Relaxed structures from a DFT study of these cases:
- the reaction NiCl2* + pyridine(g) → NiCl2(py)* (py = pyridine) at the added Ni atom (originally bonded to 3 Ni) on Ni(111) with an adatom
- the reaction NiCl2(py)* → NiCl2(py)(g) (py = pyridine) at the added Ni atom (originally bonded to 3 Ni) on Ni(111) with an adatom
- the reaction Ni* + 2 HCl(g) + pyridine(g) → NiCl2(py)(g) + H2(g) (py = pyridine) at the added Ni atom (originally bonded to 3 Ni) on Ni(111) with an adatom
- the etch reaction Ni(s) + 2 HCl(g) + pyridine(g) → NiCl2(py)(g) + H2(g) (py = pyridine) of bulk Ni (Fm-3m)
- the added Ni atom (originally bonded to 3 Ni) carrying 2 Cl on Ni(111) with an adatom
- the added Ni atom (originally bonded to 3 Ni) carrying 2 Cl and 1 py (py = pyridine) on Ni(111) with an adatom

They can include metastable forms and reference structures, such as a clean host or a free molecule. Learned potentials proposed many of the starting structures, and made any amorphous part.

A slab (C5Cl2H5NNi76, net moment 57.4 μB), relaxed in r2SCAN+rVV10 with the first 25 atoms held:
89
Lattice="12.2514 0 0 6.1257 10.61 0 0 0 25" pbc="T T F"
Ni 1.225 0.707 6
Ni 3.675 0.707 6
Ni 6.126 0.707 6
Ni 8.576 0.707 6
Ni 11.026 0.707 6
Ni 2.45 2.829 6
Ni 4.901 2.829 6
Ni 7.351 2.829 6
Ni 9.801 2.829 6
Ni 12.251 2.829 6
Ni 3.675 4.951 6
Ni 6.126 4.951 6
Ni 8.576 4.951 6
Ni 11.026 4.951 6
Ni 13.477 4.951 6
Ni 4.901 7.073 6
Ni 7.351 7.073 6
Ni 9.801 7.073 6
Ni 12.251 7.073 6
Ni 14.702 7.073 6
Ni 6.126 9.195 6
Ni 8.576 9.195 6
Ni 11.026 9.195 6
Ni 13.477 9.195 6
Ni 15.927 9.195 6
Ni 2.455 1.419 7.954
Ni 4.904 1.414 7.976
Ni 7.363 1.418 8
Ni 9.782 1.42 7.993
Ni 12.25 1.416 7.969
Ni 3.686 3.543 7.964
Ni 6.131 3.541 7.968
Ni 8.57 3.533 7.968
Ni 11.02 3.539 7.971
Ni 13.488 3.534 7.958
Ni 4.92 5.671 7.989
Ni 7.361 5.691 8.016
Ni 9.814 5.661 7.993
Ni 12.247 5.662 7.964
Ni 14.704 5.664 7.986
Ni 6.128 7.77 7.992
Ni 8.589 7.78 7.991
Ni 11.015 7.774 8.008
Ni 13.449 7.792 8
Ni 15.921 7.782 7.976
Ni 7.349 9.9 7.97
Ni 9.8 9.886 7.98
Ni 12.246 9.88 7.997
Ni 14.693 9.902 7.975
Ni 17.147 9.903 7.98
Ni 4.895 0.042 9.938
Ni 2.423 0.055 9.925
Ni 3.665 2.134 9.949
Ni 6.104 2.126 9.949
Ni 11.051 2.098 9.94
Ni 4.886 4.233 9.942
Ni 9.809 4.195 9.946
Ni 12.297 4.191 9.911
Ni 7.33 4.255 9.901
Ni 13.512 6.351 9.949
Ni 7.322 8.525 9.937
Ni 12.243 0.008 9.952
Ni 1.232 2.122 9.951
Ni 2.459 4.234 9.95
Ni 11.116 6.279 10.03
Ni 8.633 6.378 10.012
Ni 15.914 6.372 9.955
Ni 14.695 8.495 9.952
Ni 17.129 8.51 9.957
Ni 13.469 10.606 9.957
Ni 15.917 10.604 9.956
Ni 8.567 2.129 10.055
Ni 6.107 6.381 10.074
Ni 12.211 8.499 10.097
Ni 9.741 8.577 10.063
C 10.566 6.002 11.946
N 9.249 6.481 11.979
C 11.709 6.851 11.971
C 9.102 7.869 11.968
C 11.565 8.286 12.019
C 10.201 8.771 12.044
Ni 7.798 5.115 12.088
Cl 8.772 3.098 12.227
H 10.672 4.971 12.266
H 12.65 6.409 12.292
H 8.111 8.21 12.257
Cl 5.962 6.323 12.375
H 10.005 9.776 12.403
H 12.326 8.868 12.533

A slab (C5Cl2H5NNi76, net moment 57.3 μB), relaxed in r2SCAN+rVV10 with the first 25 atoms held:
89
Lattice="12.2514 0 0 6.1257 10.61 0 0 0 25" pbc="T T F"
Ni 1.225 0.707 6
Ni 3.675 0.707 6
Ni 6.126 0.707 6
Ni 8.576 0.707 6
Ni 11.026 0.707 6
Ni 2.45 2.829 6
Ni 4.901 2.829 6
Ni 7.351 2.829 6
Ni 9.801 2.829 6
Ni 12.251 2.829 6
Ni 3.675 4.951 6
Ni 6.126 4.951 6
Ni 8.576 4.951 6
Ni 11.026 4.951 6
Ni 13.477 4.951 6
Ni 4.901 7.073 6
Ni 7.351 7.073 6
Ni 9.801 7.073 6
Ni 12.251 7.073 6
Ni 14.702 7.073 6
Ni 6.126 9.195 6
Ni 8.576 9.195 6
Ni 11.026 9.195 6
Ni 13.477 9.195 6
Ni 15.927 9.195 6
Ni 2.443 1.418 7.956
Ni 4.901 1.411 7.965
Ni 7.369 1.422 8.004
Ni 9.802 1.413 7.987
Ni 12.236 1.42 8.008
Ni 3.663 3.533 7.955
Ni 6.124 3.531 7.958
Ni 8.574 3.53 7.967
Ni 11.025 3.531 7.963
Ni 13.466 3.542 7.967
Ni 4.907 5.661 7.968
Ni 7.34 5.67 7.983
Ni 9.791 5.686 8.018
Ni 12.231 5.671 7.989
Ni 14.7 5.663 7.984
Ni 6.138 7.774 8.012
Ni 8.563 7.781 7.988
Ni 11.024 7.768 7.991
Ni 13.482 7.78 7.972
Ni 15.956 7.791 8.001
Ni 7.352 9.887 7.985
Ni 9.804 9.899 7.972
Ni 12.256 9.902 7.978
Ni 14.71 9.901 7.976
Ni 17.159 9.877 8.001
Ni 12.261 0.031 9.946
Ni 2.48 0.052 9.928
Ni 6.112 2.105 9.95
Ni 2.449 4.232 9.948
Ni 4.862 4.186 9.908
Ni 7.322 4.204 9.912
Ni 12.279 4.243 9.929
Ni 9.801 4.257 9.875
Ni 15.893 6.348 9.948
Ni 9.832 8.522 9.936
Ni 15.932 10.585 9.948
Ni 4.913 0.01 9.951
Ni 1.245 2.131 9.954
Ni 3.675 2.119 9.95
Ni 8.574 2.114 10.029
Ni 11.031 2.133 10.016
Ni 6.04 6.277 10.038
Ni 8.521 6.373 10.015
Ni 13.493 6.372 9.956
Ni 12.276 8.509 9.955
Ni 14.709 8.49 9.953
Ni 13.485 10.604 9.961
Ni 11.049 6.382 10.073
Ni 4.946 8.487 10.105
Ni 7.413 8.57 10.07
C 6.64 5.958 11.944
Ni 9.329 5.06 12.04
N 7.951 6.461 11.994
C 5.482 6.786 11.986
C 8.075 7.851 11.982
C 5.604 8.225 12.03
Cl 9.787 2.83 12.092
C 6.96 8.732 12.057
H 6.553 4.917 12.249
H 4.55 6.329 12.308
H 9.062 8.206 12.267
Cl 11.199 6.276 12.356
H 7.139 9.74 12.419
H 17.085 8.793 12.545

A slab (C5Cl2H5NNi76, net moment 57.3 μB), relaxed in r2SCAN+rVV10 with the first 25 atoms held:
89
Lattice="12.2514 0 0 6.1257 10.61 0 0 0 25" pbc="T T F"
Ni 1.225 0.707 6
Ni 3.675 0.707 6
Ni 6.126 0.707 6
Ni 8.576 0.707 6
Ni 11.026 0.707 6
Ni 2.45 2.829 6
Ni 4.901 2.829 6
Ni 7.351 2.829 6
Ni 9.801 2.829 6
Ni 12.251 2.829 6
Ni 3.675 4.951 6
Ni 6.126 4.951 6
Ni 8.576 4.951 6
Ni 11.026 4.951 6
Ni 13.477 4.951 6
Ni 4.901 7.073 6
Ni 7.351 7.073 6
Ni 9.801 7.073 6
Ni 12.251 7.073 6
Ni 14.702 7.073 6
Ni 6.126 9.195 6
Ni 8.576 9.195 6
Ni 11.026 9.195 6
Ni 13.477 9.195 6
Ni 15.927 9.195 6
Ni 2.481 1.429 8.007
Ni 4.908 1.426 7.993
Ni 7.34 1.421 7.986
Ni 9.8 1.42 7.977
Ni 12.262 1.413 7.976
Ni 3.686 3.527 7.98
Ni 6.108 3.524 8.006
Ni 11.01 3.541 7.987
Ni 13.479 3.532 7.979
Ni 8.567 3.554 8.021
Ni 7.342 5.642 7.97
Ni 9.801 5.642 7.985
Ni 4.903 5.651 7.99
Ni 12.25 5.652 7.974
Ni 14.701 5.651 7.966
Ni 6.134 7.788 7.98
Ni 8.572 7.784 7.981
Ni 11.025 7.775 7.98
Ni 13.478 7.779 7.964
Ni 15.93 7.789 7.963
Ni 7.362 9.888 8.004
Ni 9.802 9.906 7.975
Ni 12.25 9.903 7.966
Ni 14.709 9.904 7.962
Ni 17.162 9.909 7.965
Ni 8.604 2.085 9.939
Ni 14.66 4.255 9.944
Ni 6.106 6.403 9.941
Ni 8.591 6.355 9.895
Ni 11.041 6.372 9.95
Ni 13.469 6.375 9.948
Ni 15.883 6.423 9.918
Ni 9.82 8.485 9.948
Ni 17.127 8.513 9.936
Ni 11.029 10.565 9.936
Ni 13.505 10.556 9.928
Ni 15.935 10.602 9.95
Ni 0.004 0.004 9.955
Ni 2.462 0.002 9.956
Ni 1.23 2.117 9.952
Ni 11.045 2.1 9.953
Ni 7.293 4.245 10.008
Ni 12.264 4.24 9.953
Ni 4.802 4.329 10.038
Ni 12.261 8.476 9.954
Ni 14.694 8.491 9.953
Ni 6.177 2.031 10.061
Ni 3.717 2.118 10.092
Ni 9.822 4.234 10.072
Ni 7.358 8.48 10.053
C 5.395 4.624 11.948
C 5.749 1.852 12.044
C 4.389 2.345 12.02
C 6.852 2.749 11.96
C 4.25 3.78 11.986
N 6.711 4.138 11.976
Ni 8.173 5.489 12.088
H 7.843 2.403 12.246
Cl 7.225 7.519 12.232
H 3.312 4.224 12.309
H 5.297 5.655 12.271
H 5.941 0.846 12.403
Cl 10 4.264 12.374
H 3.62 1.76 12.519
